Computed values

With LAK on r2SCAN geometries, we obtain for an O atom (bonded to 2 In and 1 Ga; 2.47 Å from the defect) at an O vacancy holding one H (charge -1; as H on metal; the missing O was bonded to 3 In; nearest metals In at 1.9 Å, In at 2.2 Å, In at 2.4 Å, In at 2.5 Å and Ga at 3.6 Å) in amorphous indium gallium zinc oxide with an atomic ratio of In:Ga:Zn = 5:1:6 (remark: such values missed their lab check; a learned potential made the glass; it may ionize in a larger cell; metals trap two of the electrons, and in HSE06 such forms are almost never as stable as charge +1; includes a lasting rearrangement of the glass) an electric quadrupole coupling constant C_Q of the O-17 nucleus of 4.85 MHz.
Calculations on an O atom (bonded to 1 In, 1 Ga and 1 Zn at 1.87 to 2.07 Å) in underdense amorphous InGaZnO4 of density 5.24 g/cm³ (sample 1, generated by quenching, no defect introduced) with HSE06 on r2SCAN geometries (remark: such values missed their lab check; a learned potential made the glass; the sign means little, as η is near 1) yield an electric quadrupole coupling constant C_Q of the O-17 nucleus of -4.62 MHz.
Calculations on an O atom (bonded to 4 In; 3.71 Å from the defect) at interstitial H (charge -1; as a hydroxyl; nearest metals In at 2.6 Å, In at 2.7 Å, In at 3.0 Å, In at 3.2 Å and In at 3.2 Å) in amorphous In2O3 with HSE06 on r2SCAN geometries (remark: such values missed their lab check; a learned potential made the glass; it may ionize in a larger cell; metals trap two of the electrons, and in HSE06 such forms are almost never as stable as charge +1; includes a lasting rearrangement of the glass) yield an electric quadrupole coupling constant C_Q of the O-17 nucleus of 3.77 MHz.
Calculations on an O atom (bonded to 3 In and 1 Zn; 3.92 Å from the defect) at an O vacancy holding two H (charge 0; as two H on metals; the missing O was bonded to 2 In, 1 Ga and 1 Zn; nearest metals In at 2.1 Å, In at 2.1 Å, Ga at 2.3 Å, Zn at 2.8 Å and Ga at 3.3 Å) in amorphous indium gallium zinc oxide with an atomic ratio of In:Ga:Zn = 3:1:2 with LAK on r2SCAN geometries (remark: such values missed their lab check; a learned potential made the glass; includes a lasting rearrangement of the glass) yield an electric quadrupole coupling constant C_Q of the O-17 nucleus of 1.50 MHz.
Calculations on an O atom (bonded to 4 In; 3.42 Å from the defect) at an O vacancy (charge 0; the missing O was bonded to 3 In; nearest metals In at 1.5 Å, In at 1.9 Å, In at 2.9 Å, In at 3.5 Å and In at 3.7 Å) in amorphous indium gallium zinc oxide with an atomic ratio of In:Ga:Zn = 4:1:1 with HSE06 on r2SCAN geometries (remark: such values missed their lab check; a learned potential made the glass; the structure isn't a minimum in HSE06) yield an electric quadrupole coupling constant C_Q of the O-17 nucleus of -2.11 MHz.
Calculations on an O atom (bonded to 3 Ga; 2.85 Å from the defect) at interstitial H (charge +1; as a hydroxyl; nearest metals Ga at 2.4 Å, Ga at 2.6 Å, Zn at 2.6 Å, Zn at 2.6 Å and Zn at 2.6 Å) in gallium zinc oxide (amorphous, 1 Ga per 1 Zn) with LAK on r2SCAN geometries (remark: such values missed their lab check; a learned potential made the glass; includes a lasting rearrangement of the glass) yield an electric quadrupole coupling constant C_Q of the O-17 nucleus of 5.12 MHz.
Calculations on an O atom (bonded to 3 Ga; 3.20 Å from the defect) at an O vacancy holding two H (charge +2; as one H on metal and a hydroxyl; the missing O was bonded to 1 In and 2 Ga; nearest metals Ga at 2.0 Å, In at 2.0 Å, Ga at 2.5 Å, Zn at 3.5 Å and Ga at 3.5 Å) in amorphous indium gallium zinc oxide with an atomic ratio of In:Ga:Zn = 2:3:1 with HSE06 on r2SCAN geometries (remark: such values missed their lab check; a learned potential made the glass) yield an electric quadrupole coupling constant C_Q of the O-17 nucleus of 5.24 MHz.
With LAK on r2SCAN geometries, we obtain for an O atom (bonded to 1 In and 3 Zn; 3.21 Å from the defect) at interstitial H (charge -1; as a hydroxyl; nearest metals Zn at 2.5 Å, Zn at 2.6 Å, In at 2.7 Å, In at 2.9 Å and Zn at 2.9 Å) in amorphous indium gallium zinc oxide with an atomic ratio of In:Ga:Zn = 2:1:3 (remark: such values missed their lab check; a learned potential made the glass; it may ionize in a larger cell; metals trap two of the electrons, and in HSE06 such forms are almost never as stable as charge +1) an electric quadrupole coupling constant C_Q of the O-17 nucleus of 2.62 MHz.
Calculations on an O atom (neighbours In at 2.05 Å (which has 4 O), In at 2.07 Å (6 O), In at 2.10 Å (5 O); 2.6 Å from the defect) at an O vacancy (charge 0; the missing O was bonded to 1 In, 1 Ga and 1 Zn; nearest metals Ga at 1.5 Å, Zn at 1.6 Å, In at 2.1 Å, In at 3.2 Å and In at 3.4 Å) in amorphous In-Ga-Zn oxide (In:Ga:Zn = 4:2:3) with r²SCAN (remark: such values missed their lab check; a learned potential made the glass) yield an electric quadrupole coupling constant C_Q of the O-17 nucleus of 4.69 MHz and an EFG asymmetry parameter η of 0.12.
With LAK on r2SCAN geometries, we obtain for an O atom (bonded to 2 In, 1 Ga and 1 Zn; 2.78 Å from the defect) at an O vacancy holding one H (charge +1; as H on metal; the missing O was bonded to 1 In, 1 Ga and 1 Zn; nearest metals Ga at 1.8 Å, In at 2.3 Å, Zn at 2.6 Å, Ga at 3.3 Å and Zn at 3.5 Å) in amorphous In-Ga-Zn oxide (In:Ga:Zn = 2:1:1) (remark: such values missed their lab check; a learned potential made the glass; the sign means little, as η is near 1) an electric quadrupole coupling constant C_Q of the O-17 nucleus of -2.07 MHz.
With LAK on r2SCAN geometries, we obtain for an O atom (bonded to 3 In; 2.58 Å from the defect) at interstitial H (charge -1; as H on metal; nearest metals In at 1.8 Å, In at 1.9 Å, Ga at 3.1 Å, In at 3.2 Å and In at 3.4 Å) in amorphous In-Ga oxide (In:Ga = 3:1) (remark: such values missed their lab check; a learned potential made the glass; usually not the lowest form at this charge; includes a lasting rearrangement of the glass) an electric quadrupole coupling constant C_Q of the O-17 nucleus of -3.94 MHz.
With r²SCAN, we obtain for an O atom (bonded to 3 Ga at 1.79 to 2.00 Å) in amorphous In-Ga oxide (In:Ga = 1:2) (defect-free, quenched sample 2) (remark: such values missed their lab check; a learned potential made the glass) an electric quadrupole coupling constant C_Q of the O-17 nucleus of 4.35 MHz and an EFG asymmetry parameter η of 0.40.
With HSE06 on r2SCAN geometries, we obtain for an O atom (bonded to 2 In and 2 Zn at 2.03 to 2.12 Å) in amorphous In-Ga-Zn oxide (In:Ga:Zn = 1:1:2) (defect-free, quenched sample 6) (remark: such values missed their lab check; a learned potential made the glass) an electric quadrupole coupling constant C_Q of the O-17 nucleus of -3.50 MHz.
Calculations on an O atom (bonded to 3 In and 1 Zn; 3.82 Å from the defect) at an O vacancy holding one H (charge +1; as H on metal; the missing O was bonded to 2 In, 1 Ga and 1 Zn; nearest metals Ga at 2.0 Å, In at 2.3 Å, In at 2.5 Å, Zn at 2.5 Å and In at 3.4 Å) in amorphous indium gallium zinc oxide with an atomic ratio of In:Ga:Zn = 5:1:3 with LAK on r2SCAN geometries (remark: such values missed their lab check; a learned potential made the glass) yield an electric quadrupole coupling constant C_Q of the O-17 nucleus of 3.54 MHz.
Calculations on an O atom (bonded to 1 Ga and 3 Zn; 3.00 Å from the defect) at an O vacancy holding two H (charge +2; as one H on metal and a hydroxyl; the missing O was bonded to 1 In, 1 Ga and 2 Zn; nearest metals Zn at 1.8 Å, Zn at 2.0 Å, Ga at 2.2 Å, In at 2.9 Å and Zn at 3.3 Å) in amorphous indium gallium zinc oxide with an atomic ratio of In:Ga:Zn = 2:1:2 with HSE06 on r2SCAN geometries (remark: such values missed their lab check; a learned potential made the glass) yield an electric quadrupole coupling constant C_Q of the O-17 nucleus of 2.59 MHz.
Calculations on an O atom (bonded to 3 In; 3.06 Å from the defect) at an O vacancy holding one H (charge -1; as H on metal; the missing O was bonded to 4 In; nearest metals In at 2.2 Å, In at 2.2 Å, In at 2.2 Å, In at 2.3 Å and In at 3.6 Å) in amorphous indium gallium zinc oxide with an atomic ratio of In:Ga:Zn = 10:1:1 with r²SCAN (remark: such values missed their lab check; a learned potential made the glass; it may ionize in a larger cell; metals trap two of the electrons, and in HSE06 such forms are almost never as stable as charge +1) yield an electric quadrupole coupling constant C_Q of the O-17 nucleus of 4.65 MHz and an EFG asymmetry parameter η of 0.19.